Relaxed structures from a DFT study of the C vacancy at the Si core of the 30° Shockley partial in SiC (F-43m)

They can include metastable forms and reference structures, such as a clean host or a free molecule. Learned potentials proposed many of the starting structures, and made any amorphous part.

The defect in the dipole's cell (C287Si288), relaxed in r2SCAN:
575
Lattice="16.4965 -15.1155 0.7512 15.6266 15.1155 -0.6638 0 0 12.3218" pbc="T T T"
C 9.605 7.229 -0.26
Si 20.35 5.333 -0.183
C 20.325 7.216 -0.182
Si 11.4 7.858 -0.182
Si 22.094 7.855 -0.238
C 11.413 9.758 -0.162
C 16.864 2.194 -0.052
Si 13.277 2.825 -0.084
C 13.225 4.711 -0.135
C 18.579 4.707 -0.13
Si 15.006 5.337 -0.119
C 14.986 7.223 -0.131
Si 16.767 7.848 -0.131
C 16.769 9.735 -0.107
Si 13.211 10.375 -0.106
Si 18.547 10.359 -0.128
C 18.566 12.245 -0.076
Si 11.672 0.301 0.048
Si 16.957 0.308 0.041
C 13.251 12.269 -0.04
Si 15.054 12.898 -0.022
Si 15.271 -2.205 0.146
C 9.978 -0.362 0.119
C 20.505 -0.354 0.072
C 15.189 -0.32 0.058
C 18.839 -2.854 0.195
C 13.505 -2.834 0.171
Si 9.99 -2.251 0.231
Si 20.606 -2.231 0.218
C 22.516 -5.349 0.342
C 6.463 -5.394 0.447
Si 8.253 -4.815 0.362
Si 24.314 -4.707 0.431
C 8.274 -2.994 0.359
C 24.335 -2.81 0.425
Si 4.704 -2.236 0.544
Si 26.16 -2.191 0.657
C 4.733 -0.339 0.656
Si 3.045 0.316 0.74
C 31.655 -0.32 0.836
Si 24.698 0.505 0.824
C 26.352 -0.305 0.902
Si 29.891 0.319 0.886
C 3.235 2.207 0.912
Si 5.057 2.816 0.977
Si 26.526 2.896 1.111
C 5.097 4.708 1.064
C 24.768 2.317 1.213
C 26.544 4.766 1.151
Si 6.903 5.312 1.2
C 7.369 -0.502 1.26
C 8.787 2.144 1.324
C 10.526 4.701 1.338
C 21.249 4.686 1.332
Si 22.996 5.379 1.273
C 22.982 7.249 1.286
Si 8.708 7.86 1.262
Si 10.568 2.809 1.392
Si 21.29 2.779 1.358
C 15.907 4.708 1.428
Si 12.314 5.335 1.388
Si 17.683 5.334 1.41
C 12.302 7.227 1.371
C 17.659 7.219 1.403
Si 19.435 7.844 1.368
Si 14.091 7.852 1.407
C 14.101 9.743 1.431
C 19.43 9.726 1.393
Si 15.888 10.368 1.444
C 14.187 2.195 1.48
C 19.523 2.183 1.456
Si 15.96 2.822 1.477
C 15.927 12.259 1.502
Si 17.715 12.893 1.491
C 12.532 -0.324 1.626
C 17.846 -0.328 1.601
C 23.226 -0.32 1.606
Si 9.003 0.268 1.575
Si 14.289 0.309 1.592
Si 19.604 0.3 1.575
C 14.389 -12.903 1.68
Si 16.177 -12.275 1.665
C 16.227 -10.385 1.727
Si 18.014 -9.759 1.744
Si 16.216 -4.724 1.748
C 16.168 -2.839 1.702
Si 12.612 -2.209 1.712
Si 17.935 -2.212 1.705
Si 12.689 -9.736 1.769
C 12.688 -7.856 1.792
C 18.029 -7.868 1.77
Si 14.462 -7.232 1.765
Si 19.818 -7.245 1.811
C 19.811 -5.353 1.797
C 14.443 -5.349 1.757
Si 10.888 -4.734 1.815
C 10.857 -2.852 1.782
C 21.574 -2.829 1.797
Si 7.358 -2.304 1.839
C 23.414 -7.896 1.935
Si 9.134 -7.25 1.888
C 9.124 -5.38 1.904
Si 21.601 -4.721 1.854
Si 23.377 -2.181 1.876
C 25.219 -5.352 1.999
Si 5.575 -4.766 2.002
C 5.588 -2.893 2.033
Si 27.017 -4.728 2.127
Si 5.795 0.272 2.114
C 27.052 -2.829 2.204
Si 28.866 -2.208 2.266
C 2.182 -0.328 2.269
Si 0.434 0.314 2.315
C 28.976 -0.312 2.412
Si 27.215 0.344 2.483
C 5.989 2.151 2.508
C 27.365 2.234 2.626
Si 25.658 5.378 2.715
Si 7.817 2.742 2.787
Si 23.893 2.891 2.78
C 7.813 4.66 2.777
C 23.884 4.765 2.788
C 9.608 7.221 2.827
Si 22.095 7.865 2.839
C 22.164 2.206 2.915
C 13.221 4.708 2.946
C 18.58 4.706 2.947
Si 9.607 5.316 2.854
Si 20.352 5.328 2.889
C 20.328 7.216 2.891
Si 16.769 7.85 2.948
Si 11.402 7.853 2.901
C 11.418 9.749 2.922
Si 22.258 0.329 3.045
C 11.487 2.185 2.976
C 16.865 2.193 3.029
Si 13.272 2.819 2.999
Si 18.63 2.821 2.994
Si 15.005 5.335 2.962
C 14.986 7.224 2.95
C 16.774 9.739 2.973
Si 13.213 10.372 2.975
Si 18.556 10.365 2.95
C 13.256 12.263 3.04
C 18.595 12.257 3.003
C 15.197 -0.322 3.141
C 20.505 -0.316 3.127
Si 11.592 0.303 3.142
Si 16.952 0.307 3.124
Si 15.053 12.897 3.058
C 17.055 -12.906 3.193
Si 13.519 -12.266 3.24
Si 18.852 -12.278 3.21
Si 15.272 -2.208 3.229
C 9.796 -0.342 3.22
C 13.562 -10.376 3.294
C 18.903 -10.388 3.285
Si 15.343 -9.751 3.277
Si 20.699 -9.769 3.344
C 15.352 -7.862 3.302
Si 11.8 -7.236 3.345
Si 17.134 -7.237 3.306
C 11.785 -5.358 3.34
C 17.119 -5.35 3.296
Si 13.551 -4.724 3.297
Si 18.901 -4.724 3.318
C 13.512 -2.84 3.253
C 18.856 -2.837 3.266
Si 9.946 -2.218 3.315
Si 20.632 -2.199 3.286
C 10.03 -7.87 3.4
C 20.719 -7.873 3.365
Si 22.514 -7.249 3.447
C 22.519 -5.344 3.422
Si 8.217 -4.735 3.448
C 6.455 -5.375 3.526
Si 24.316 -4.7 3.503
C 8.18 -2.817 3.45
C 24.327 -2.786 3.47
Si 4.764 -2.244 3.62
Si 26.148 -2.177 3.743
C 4.942 -0.351 3.712
Si 3.139 0.301 3.803
C 31.65 -0.323 3.915
C 26.299 -0.286 4.01
Si 29.904 0.32 3.96
C 3.257 2.196 3.986
Si 5.071 2.807 4.05
C 5.103 4.705 4.137
Si 26.522 2.898 4.197
C 26.545 4.769 4.238
C 24.752 2.348 4.308
Si 6.905 5.314 4.276
Si 22.998 5.386 4.344
Si 8.707 7.869 4.342
C 8.754 2.127 4.423
C 10.519 4.694 4.425
C 21.24 4.725 4.425
C 22.985 7.254 4.358
Si 19.434 7.844 4.446
C 19.522 2.201 4.544
Si 10.556 2.797 4.482
Si 21.276 2.843 4.458
C 15.909 4.709 4.508
Si 12.312 5.331 4.471
Si 17.684 5.334 4.49
C 12.3 7.225 4.456
C 17.659 7.219 4.482
Si 14.09 7.851 4.489
C 14.1 9.743 4.515
C 19.428 9.725 4.473
Si 15.888 10.369 4.524
C 23.092 -0.318 4.582
Si 24.728 0.531 4.648
C 14.191 2.195 4.56
Si 15.962 2.823 4.558
C 15.927 12.26 4.581
Si 17.716 12.894 4.565
Si 16.177 -12.271 4.744
C 12.541 -0.326 4.678
C 17.853 -0.321 4.684
Si 14.296 0.31 4.659
Si 19.606 0.316 4.651
C 14.392 -12.901 4.758
C 16.227 -10.381 4.807
Si 18.014 -9.754 4.824
Si 14.465 -7.23 4.847
C 14.447 -5.346 4.839
Si 16.221 -4.72 4.829
C 10.859 -2.855 4.838
C 16.176 -2.834 4.783
Si 12.614 -2.211 4.78
Si 17.946 -2.206 4.783
Si 8.932 0.262 4.827
Si 12.69 -9.735 4.852
C 12.691 -7.854 4.875
C 18.03 -7.864 4.85
Si 9.137 -7.248 4.947
Si 19.818 -7.241 4.891
C 9.126 -5.381 4.949
C 19.811 -5.35 4.876
Si 10.89 -4.735 4.882
Si 21.598 -4.718 4.931
C 21.559 -2.829 4.871
Si 23.335 -2.164 4.907
C 23.415 -7.891 5.013
C 25.218 -5.337 5.076
Si 5.572 -4.769 5.093
C 5.576 -2.901 5.145
Si 7.336 -2.296 5.1
Si 27.021 -4.726 5.206
C 27.061 -2.832 5.277
Si 28.877 -2.214 5.343
C 2.192 -0.325 5.318
Si 0.438 0.314 5.377
Si 5.719 0.29 5.366
C 29.026 -0.321 5.485
Si 27.296 0.327 5.561
C 5.956 2.177 5.606
C 7.341 -0.489 5.681
C 27.378 2.228 5.705
Si 25.661 5.401 5.798
Si 7.799 2.759 5.878
Si 23.895 2.956 5.878
C 7.808 4.672 5.858
C 23.88 4.81 5.876
Si 9.604 5.325 5.937
C 9.603 7.237 5.911
Si 22.094 7.863 5.918
C 22.17 2.232 5.995
C 13.227 4.711 6.027
C 18.58 4.713 6.031
Si 15.008 5.337 6.042
Si 20.345 5.355 5.973
C 14.988 7.224 6.031
C 20.324 7.23 5.974
Si 16.769 7.848 6.029
Si 11.4 7.859 5.985
C 11.412 9.757 6.009
Si 18.548 10.359 6.031
Si 22.23 0.339 6.111
C 11.505 2.187 6.054
C 16.867 2.197 6.114
Si 13.279 2.826 6.078
Si 18.63 2.828 6.081
C 16.77 9.735 6.054
Si 13.21 10.375 6.06
C 18.566 12.245 6.085
C 13.251 12.268 6.13
Si 15.055 12.898 6.143
C 15.197 -0.317 6.229
C 20.502 -0.31 6.218
Si 11.674 0.302 6.211
Si 16.966 0.313 6.215
C 17.058 -12.906 6.269
Si 13.528 -12.263 6.319
Si 18.857 -12.278 6.285
C 13.509 -2.831 6.334
C 18.862 -2.832 6.347
Si 15.276 -2.202 6.31
C 9.979 -0.36 6.281
C 13.568 -10.374 6.375
C 18.905 -10.386 6.359
Si 20.703 -9.769 6.421
Si 15.347 -9.748 6.357
C 15.357 -7.86 6.382
C 20.722 -7.87 6.444
Si 11.801 -7.224 6.426
Si 17.137 -7.234 6.387
C 11.78 -5.345 6.421
C 17.124 -5.346 6.377
Si 13.552 -4.716 6.378
Si 18.905 -4.719 6.398
Si 9.991 -2.249 6.392
Si 20.636 -2.195 6.368
C 10.027 -7.843 6.481
Si 22.516 -7.242 6.525
C 22.521 -5.332 6.499
Si 8.254 -4.812 6.521
C 8.275 -2.992 6.519
C 24.329 -2.749 6.534
C 6.464 -5.389 6.604
Si 24.313 -4.674 6.577
Si 4.704 -2.235 6.704
Si 26.173 -2.181 6.818
C 4.733 -0.338 6.816
Si 3.044 0.317 6.901
C 31.666 -0.321 7.003
Si 24.791 0.541 7.001
C 26.424 -0.312 7.1
Si 29.907 0.319 7.056
C 3.235 2.209 7.073
Si 5.057 2.819 7.137
C 5.098 4.712 7.224
Si 26.543 2.914 7.278
C 26.556 4.782 7.312
C 7.369 -0.5 7.42
C 24.789 2.357 7.397
Si 6.904 5.319 7.36
Si 22.997 5.411 7.432
C 22.986 7.272 7.445
Si 8.699 7.886 7.427
C 8.788 2.146 7.484
Si 21.278 2.878 7.529
C 10.527 4.703 7.5
C 21.239 4.752 7.501
Si 12.316 5.336 7.55
C 12.303 7.228 7.535
Si 19.436 7.849 7.531
C 23.219 -0.26 7.621
C 14.19 2.197 7.643
C 19.535 2.211 7.629
Si 10.569 2.811 7.554
Si 15.962 2.825 7.642
C 15.909 4.711 7.59
Si 17.684 5.338 7.574
C 17.661 7.222 7.564
Si 14.092 7.852 7.569
C 14.102 9.742 7.595
C 19.431 9.73 7.554
Si 15.89 10.368 7.606
Si 9.003 0.27 7.736
C 15.928 12.258 7.666
Si 17.716 12.892 7.653
C 14.395 -12.901 7.841
Si 16.181 -12.272 7.826
C 12.536 -0.321 7.789
C 17.893 -0.312 7.783
Si 14.295 0.312 7.757
Si 19.664 0.33 7.761
C 16.23 -10.381 7.888
Si 18.017 -9.754 7.904
Si 12.698 -9.726 7.93
C 18.034 -7.862 7.931
Si 14.47 -7.225 7.926
C 14.452 -5.341 7.917
Si 16.227 -4.714 7.908
C 10.86 -2.847 7.943
C 16.187 -2.827 7.863
C 21.58 -2.806 7.946
Si 12.616 -2.206 7.873
Si 17.962 -2.199 7.868
C 12.696 -7.847 7.953
Si 9.139 -7.237 8.049
Si 19.822 -7.236 7.971
C 19.818 -5.341 7.956
Si 10.892 -4.728 7.976
Si 21.605 -4.701 8.009
Si 7.359 -2.302 8
Si 23.355 -2.113 7.988
C 23.413 -7.885 8.095
C 9.127 -5.371 8.065
C 25.2 -5.3 8.167
Si 5.576 -4.763 8.162
C 5.589 -2.891 8.194
Si 27.011 -4.715 8.295
Si 5.795 0.273 8.274
C 27.034 -2.823 8.379
Si 28.859 -2.205 8.435
C 2.185 -0.328 8.433
Si 0.438 0.314 8.481
C 28.992 -0.31 8.587
Si 27.235 0.35 8.659
C 5.989 2.152 8.668
C 27.38 2.242 8.789
Si 7.817 2.744 8.947
Si 23.917 2.968 8.942
C 7.813 4.663 8.936
C 23.894 4.819 8.946
Si 25.671 5.402 8.876
C 22.183 2.305 9.041
Si 9.606 5.322 9.012
C 9.605 7.233 8.984
Si 22.096 7.874 9.003
C 11.488 2.186 9.136
C 13.222 4.709 9.107
C 18.582 4.714 9.114
Si 15.006 5.336 9.123
Si 20.35 5.348 9.062
C 14.988 7.224 9.111
C 20.328 7.23 9.061
Si 11.401 7.858 9.062
Si 16.77 7.85 9.111
C 16.776 9.739 9.135
C 11.414 9.753 9.083
Si 13.211 10.373 9.137
Si 18.558 10.365 9.113
Si 22.462 0.472 9.157
C 16.87 2.198 9.193
Si 13.272 2.821 9.16
Si 18.634 2.83 9.164
C 13.252 12.263 9.205
C 18.597 12.257 9.164
Si 15.051 12.897 9.221
C 15.211 -0.317 9.303
C 20.664 -0.284 9.342
Si 11.591 0.304 9.302
Si 16.971 0.313 9.293
C 17.057 -12.905 9.355
Si 13.529 -12.26 9.402
Si 18.854 -12.277 9.371
C 18.904 -10.386 9.445
Si 15.348 -9.746 9.438
C 13.519 -2.835 9.412
C 18.883 -2.816 9.429
Si 15.283 -2.202 9.389
C 9.795 -0.341 9.38
C 13.57 -10.369 9.455
Si 20.7 -9.766 9.505
C 15.358 -7.856 9.462
C 20.719 -7.869 9.526
Si 11.808 -7.226 9.505
Si 17.139 -7.231 9.467
C 11.791 -5.349 9.5
C 17.129 -5.34 9.457
Si 13.558 -4.717 9.458
Si 18.913 -4.713 9.481
Si 9.947 -2.216 9.476
Si 20.674 -2.185 9.46
C 10.039 -7.852 9.56
Si 22.514 -7.241 9.607
C 22.512 -5.332 9.581
Si 8.219 -4.731 9.609
C 8.181 -2.814 9.611
C 6.456 -5.369 9.689
Si 24.283 -4.64 9.68
C 24.255 -2.648 9.676
Si 4.765 -2.244 9.781
Si 26.11 -2.138 9.908
C 4.944 -0.35 9.874
Si 3.141 0.301 9.965
C 31.651 -0.323 10.081
Si 29.905 0.321 10.128
C 3.258 2.196 10.147
C 26.232 -0.249 10.153
Si 5.071 2.807 10.21
C 5.103 4.705 10.297
Si 26.531 2.909 10.355
C 26.553 4.78 10.396
Si 6.905 5.316 10.436
C 24.769 2.393 10.464
Si 22.998 5.394 10.51
C 22.985 7.26 10.522
Si 8.703 7.876 10.496
Si 24.518 0.554 10.595
C 8.753 2.127 10.583
Si 10.555 2.797 10.64
Si 21.294 2.824 10.616
C 10.518 4.694 10.581
C 21.247 4.717 10.593
Si 12.312 5.331 10.631
C 12.3 7.225 10.613
C 17.659 7.22 10.645
Si 19.434 7.845 10.614
Si 14.09 7.851 10.649
C 19.428 9.726 10.639
C 14.19 2.196 10.719
C 19.535 2.198 10.705
Si 15.961 2.825 10.719
C 15.908 4.71 10.67
Si 17.683 5.336 10.654
C 14.101 9.742 10.674
Si 15.889 10.368 10.685
C 15.928 12.259 10.741
Si 17.717 12.894 10.726
C 12.54 -0.325 10.835
C 17.884 -0.317 10.843
Si 14.294 0.31 10.816
Si 19.659 0.314 10.828
C 14.394 -12.899 10.922
Si 16.178 -12.271 10.907
C 16.183 -2.831 10.943
Si 12.615 -2.21 10.939
Si 17.955 -2.203 10.945
C 16.227 -10.382 10.969
Si 18.013 -9.756 10.985
Si 12.695 -9.728 11.012
C 18.027 -7.868 11.012
C 12.695 -7.848 11.036
Si 14.468 -7.227 11.008
C 19.803 -5.361 11.041
C 14.45 -5.343 11
Si 10.891 -4.734 11.042
Si 16.224 -4.717 10.99
C 10.859 -2.854 10.998
C 21.53 -2.866 11.044
Si 8.932 0.262 10.988
Si 9.138 -7.244 11.109
Si 19.814 -7.247 11.053
C 9.127 -5.378 11.111
Si 21.588 -4.734 11.095
C 23.414 -7.889 11.172
C 25.208 -5.323 11.231
Si 5.573 -4.769 11.257
C 5.576 -2.901 11.308
Si 7.337 -2.296 11.262
Si 23.264 -2.136 11.262
Si 27.013 -4.716 11.361
C 27.043 -2.819 11.43
Si 28.863 -2.209 11.501
C 2.193 -0.325 11.48
Si 0.438 0.314 11.539
Si 5.72 0.289 11.527
C 28.988 -0.314 11.637
Si 27.244 0.343 11.698
C 7.341 -0.489 11.843
C 5.956 2.176 11.766
C 27.374 2.234 11.864
Si 7.798 2.757 12.038
Si 23.889 2.934 12.022
C 7.807 4.67 12.018
C 23.874 4.793 12.036
Si 25.658 5.392 11.956
C 22.203 2.101 12.11
Si 9.604 5.322 12.093
C 11.504 2.186 12.214
Si 18.63 2.822 12.237
Si 22.323 0.072 12.294
C 17.058 -12.907 12.431
Si 18.856 -12.28 12.447
Si 13.524 -12.263 12.48
C 13.566 -10.375 12.536
C 18.904 -10.389 12.521
Si 15.344 -9.751 12.519
C 15.353 -7.864 12.544
Si 17.132 -7.24 12.549
C 17.116 -5.355 12.539
Si 13.549 -4.719 12.538
Si 20.701 -9.774 12.582
C 10.023 -7.85 12.642
C 20.718 -7.878 12.606
Si 11.798 -7.228 12.586
C 11.778 -5.348 12.582
Si 18.894 -4.735 12.562
Si 22.513 -7.253 12.689
